Computed values

compound; space group; system; functional; remark; result
theta-alumina; -; F_O–F_O center, ground-state structure at each charge state q; HSE06; "the pair may not be bound; not checked against measurements"; "lowest principal value of the elastic dipole (positive if it expands the crystal) (charge +2, Fermi level at the valence band top) 1.1 eV; middle principal value of the elastic dipole (positive if it expands the crystal) (charge +2, Fermi level at the valence band top) 6.3 eV; highest principal value of the elastic dipole (positive if it expands the crystal) (charge +2, Fermi level at the valence band top) 8.1 eV"
α-cristobalite SiO2(101) with a single-silanol density of 4.9 nm⁻²; -; "reaction O-GeCl3* + H2O → O-GeCl2(OH)* + HCl (co-reactant's ligand exchange; following O-H* + GeCl4 → O-GeCl3* + HCl; the grafted Ge is bonded to one O of the surface), 1.63 nm² supercell"; r²SCAN+rVV10; -; "highest occupied level of the slab (after the step, with any gaseous product gone, relative to vacuum) -8.16 eV; lowest unoccupied level of the slab (after the step, with any gaseous product gone, relative to vacuum) -2.63 eV; change in the cell's outward dipole (after the step, with any gaseous product gone, from the surface before the step) -0.08 e Å"
Hf2Si2O5N2 in the amorphous state; -; reaction Hf-O + NH3 → Hf-NH2 + H-O of one molecule with one Hf-O bond, at one 2.03 Å bond picked as typical, with the attacked Hf bonded to 5 O and 1 N, and the leaving O to 1 Si and 2 Hf at angles of 84° and 131° to the bond, at the transition state; r²SCAN+rVV10; "a learned potential made the glass; other bonds change too; the attacked bond doesn't fully break"; "Bader charge of the attacked Hf 2.63 e; Bader charge of the leaving O -1.44 e; Bader charge of the molecule's N -1.35 e; Bader charge of the transferred H 0.62 e"
N_O with added H near the a-SiO2/a-InGaZnO4 interface; -; 3.0 Å deep in a-InGaZnO4, measured from interface 1; HSE06; "one site in one model; the passivant doesn't stay bonded at the defect; not checked against measurements"; binding energy (positive if bound) relative to interstitial H 6.0 Å into the amorphous InGaZnO4 (Fermi level at the CBM of amorphous InGaZnO4) 0.61 eV
P transport along the (11-23)/[1-100] symmetric tilt grain boundary in hexagonal close-packed Ru; -; -; PBEsol; the same calculation in r2SCAN missed its lab check; segregation energy from its most stable site in bulk Ru (negative if bound) -1.69 eV
monoclinic hafnium oxide; -; Mg_Hf–Ta_Hf center, charge 0, spin 1/2, about C1 symmetry, nucleus: O with 3 Hf at 2.04 to 2.18 Å, 2.73 Å from the atom with the most spin; DD-PBE0 on HSE06 geometries; this charge is never the stable one; "isotropic ¹⁷O hyperfine coupling a -9.36 MHz; axial ¹⁷O hyperfine coupling b (A∥ = a + 2b) -8.07 MHz; quadrupole coupling eQVzz/h of ¹⁷O 1.28 MHz; net spin on the atom (in its Voronoi cell) 0.045 electrons"
amorphous InZnO_x (In/Zn = 2/1); -; "O atom (bonded to 4 In; 3.15 Å from the defect) at interstitial H (charge -1; as H on metal; nearest metals In at 1.8 Å, In at 2.0 Å, Zn at 2.9 Å, Zn at 3.1 Å and In at 3.4 Å)"; LAK on r²SCAN geometries; "such values missed their lab check; a learned potential made the glass; usually not the lowest form at this charge"; quadrupole coupling C_Q of ¹⁷O 1.47 MHz
cubic SrTiO3 (Pm-3m) with W/(W+Ti) = 12.5% (2.1×10²¹ cm⁻³); -; without spin-orbit coupling, periodic arrangement of neutral dopant atoms, undoped bulk r2SCAN cell dimensions; LAK on r²SCAN geometries; "not checked against measurements; the Fermi level is uncertain"; Fermi level above the conduction band edge 0.459 eV
amorphous GaZnO_x (Ga/Zn = 2/1); -; "Ga atom (bonded to 4 O; 3.30 Å from the defect) at an O vacancy (charge +2; the missing O was bonded to 3 Ga; nearest metals Ga at 2.7 Å, Ga at 2.7 Å, Ga at 3.3 Å, Zn at 3.3 Å and Ga at 3.3 Å)"; r²SCAN; "such values missed their lab check; a learned potential made the glass"; "quadrupole coupling C_Q of ⁷¹Ga -19.8 MHz; field-gradient asymmetry η 0.77"
a-InGaZnO4 functionalized with OH at 6.9 groups/nm²; -; "C atom (in C5HF6O2; bonded to 3 F and C; one of 2 alike) of reacted hexafluoroacetylacetone (enol) (split into C5HF6O2 (on Ga) and H (on O)), adsorbed at an areal density of 0.86/nm²"; PBEsol ΔSCF on r²SCAN+rVV10 geometries; "not checked against measurements; one small patch, and a learned potential made the glass; the surface is metastable, as it has a lower form; other products may be lower; less sure, as electrons probably drifted into a level that the hole pulls down"; core-level C 1s binding-energy shift (relative to C bonded to 3 F and C in gaseous Hhfac, a mean over 2 such atoms) -1.46 eV
single Co adatom on Al(111) with Ti in a quarter of its top layer; -; -; r²SCAN+rVV10; "this method missed its lab check on metal adatoms; the adatom is metastable, as it's lower once it enters or rearranges the surface; functionals disagree on its spin; the added element's arrangement is assumed"; adsorption energy from the free atom (negative if bound) -3.180 eV
Pd2Si (palladium silicide); P-62m, No. 189; Ag_i center; RPBE on r²SCAN geometries; not checked against measurements; solution energy (against bulk Ag) 0.84 eV